When Al(CH3)2Cl + BH3 → AlH(CH3)Cl + BH2CH3 (gas-phase ligand exchange) is calculated with ωB97X-D3(BJ), the d(Al–H) of the new bond in the first product is 1.58 angstrom, the Mayer bond order of the first product's new aluminum–hydrogen bond is 0.95, the Hirshfeld stockholder charge on the first product's aluminum atom is 0.55 e, the d(B–C) of the new bond in the second product is 1.56 angstrom, the Mayer bond order (MBO) of the newly formed B–C bond in the second product is 1.16 and the Hirshfeld charge of the boron atom in the second product is 0.18 e.
When W at the coincidence interface of Mo(110) with Ti(0001) (substituting on the most open Mo site, one solute atom per 1.05 nm², matched at 15:14 surface cells, rotated by 0.4°, Ti strained by 1.4% and -0.6%) is calculated with r²SCAN (remark: not checked against measurements; an idealized interface, with no sites tried inside the Ti; the partner has distorted; a lower, rearranged form isn't counted), the solute segregation energy, referenced to a substitutional site in bulk Mo (negative values favour segregation) is 0.08 eV.
When a Ga atom (bonded to 5 O at 1.86 to 1.98 Å) in a-InGaZnO4 cooled at a rate of 3 × 10¹² K/s (quenched structure 3, no defects) is calculated with HSE06 on r2SCAN geometries (remark: such values missed their lab check; a learned potential made the glass), the C_Q(⁷¹Ga) is 18.7 MHz.
When the reaction OH* + H2 → H* + H2O on model native oxide of Cu: Cu2O(100), bridging OH coverage 5.6 per nm² (1.43 nm² supercell) is calculated with rev-vdW-DF2//r2SCAN+rVV10 (remark: r2SCAN+rVV10 missed its lab check on barriers), the reaction barrier from the adsorbed state is 1.06 eV and the apparent activation energy relative to the separated reactants is 0.99 eV.